{"formula": "α-cristobalite SiO2(101) surface with 4.9 single silanol groups per nm²", "case": "band of the bend of OH bonded to Si (the higher in wavenumber of 2 such; one mode per cell) at the reacting site before the step O-SiH2I* + H2O → O-SiH2(OH)* + HI (earlier: SiH2I2 binds at O-H and loses I as HI), slab model with a cell area of 1.6 nm²", "xc": "rev-vdW-DF2", "remark": "not checked against measurements", "integrated IR absorption intensity per cell, polarised along the surface normal [km/mol]": 61}
{"formula": "EtCp/Ru(10-11)", "case": "periodic surface cell of 1.59 square nanometres", "xc": "rev-vdW-DF2", "remark": "a forced packing, past saturation", "Φ(θ = 4.4 nm⁻²) [eV]": 3.42, "average QTAIM (Bader) charge per adsorbate at 4.4 nm⁻² [e]": -0.60}
{"formula": "an adlayer of atomic Si on Si-terminated ZrSi2(021) (axes c < a < b)", "case": "0.92 nm² cell", "xc": "rev-vdW-DF2", "Φ(θ = 15.3 nm⁻²) [eV]": 4.74, "average QTAIM (Bader) charge per adsorbate at 15.3 nm⁻² [e]": -0.07, "Φ(θ = 16.4 nm⁻²) [eV]": 4.73, "average QTAIM (Bader) charge per adsorbate at 16.4 nm⁻² [e]": -0.07, "Φ(θ = 17.5 nm⁻²) [eV]": 4.47, "average QTAIM (Bader) charge per adsorbate at 17.5 nm⁻² [e]": -0.05}
{"formula": "bare monoclinic HfO2(-111)", "case": "reaction Hf(acac)* + Hacac(g) → Hf(acac)2* + H* (on O) at a top Hf atom (originally bonded to 6 O), 1.31 nm² cell", "xc": "HSE06-D3(BJ)//r2SCAN+rVV10", "remark": "not checked against measurements; a state may be metastable; crowded by its periodic images", "ΔE of ligand uptake [eV]": -2.31}